Computed values

Crystal & Space group & Method & Remark & log10 of the free electron concentration in cm⁻³ at 300 K \\
\hline
Zn3V2O8 & Cmce & py-sc-fermi, on r2SCAN's energies with HSE06's band edges & or less & 0.00 \\